Calculated properties

| Formula | Symmetry | Case | Functional | D(E) averaged from about 0.4 eV below to about 0.4 eV above E_F [states/eV per atom] |
|---|---|---|---|---|
| HfMoSe5 | Pm | at 2.5 GPa | DFT (PBE) | 0.421 |